According to hybrid DFT (HSE06), Mo on Ga's site in beta-Ga2O3 (space group C2/m) (charge 0, spin 3/2, on the Ga site with 6 O at a mean 2.00 Å, about Cs symmetry, nucleus: Ga with 4 O at 1.83 to 1.86 Å, 3.33 Å from the atom with the most spin) has an e²qQ/h for ⁶⁹Ga of 18.4 MHz, a η_Q of 0.45, a Voronoi spin population of the atom of 0.005 electrons, a N_s↑ − N_s↓ in the atom's PAW sphere of 0.002 electrons, a p-orbital spin population in the atom's PAW sphere of 0.002 electrons and a d-projected spin magnetization within the atom's PAW sphere of 0.001 electrons.
At the DD-PBE0 on HSE06 geometries level, a pair made of Sc incorporated on the Ga sublattice and a N vacancy in hexagonal GaN (charge +2, spin 1/2, about Cs symmetry, nucleus: Ga with 4 N at 1.93 to 2.04 Å, 5.13 Å from the atom with the most spin) shows an e²qQ/h for ⁶⁹Ga of 24.4 MHz and a Voronoi spin population of the atom of 0.004 electrons.
At the hybrid DFT (HSE06) level, a pair made of Ga incorporated on the Al sublattice and La incorporated on the Al sublattice in α-Al₂O₃ (space group No. 167) (charge +1, spin 1/2, about C1 symmetry, nucleus: Ga with 5 O at 1.82 to 2.12 Å, part of the defect, 2.36 Å from the atom with the most spin) shows an e²qQ/h for ⁶⁹Ga of 27.7 MHz, a η_Q of 0.79, a Voronoi spin population of the atom of -0.006 electrons, a N_s↑ − N_s↓ in the atom's PAW sphere of -0.003 electrons, a p-orbital spin population in the atom's PAW sphere of -0.007 electrons and a d-projected spin magnetization within the atom's PAW sphere of 0.001 electrons.